| crystal | system | theory | charge on the Ta atom from Hirshfeld population analysis (HPA) [e] | Hirshfeld charge on the trimethylsilylmethyl ligand [e] | least positive chlorine partial atomic charge (Hirshfeld) [e] | maximum Cl partial atomic charge (Hirshfeld) [e] | Hirshfeld N_α − N_β for the Ta atom | Hirshfeld spin population on the trimethylsilylmethyl ligand |
|---|---|---|---|---|---|---|---|---|
| gaseous Ta(CH2SiMe3)Cl4⁻ | doublet, anion of: tetrachloro(trimethylsilylmethyl)tantalum | ωB97X-D3(BJ) | 0.45 | -0.34 | -0.31 | -0.22 | 0.78 | 0.05 |